Formula  Symmetry  Method  ρa(300 K) [μΩ-cm]  Electrical resistivity along the b axis at 300 K [μΩ-cm]  Electrical resistivity along the c axis at 300 K [μΩ-cm]
B19 MoIr  Pmma  PBEsol + spin-orbit coupling  12  11  12